First-principles data

r2SCAN predicts that intermetallic BaPd$_2$Ga (space group Pmmn) has an enthalpy of formation of -0.73 eV atom⁻¹.
r²SCAN+rVV10 gives Rb3PaU3Se8 (space group R-3m) a site-resolved magnetic moment (Pa) of 1.07 μB and a site-resolved magnetic moment (U) of 2.64 μB.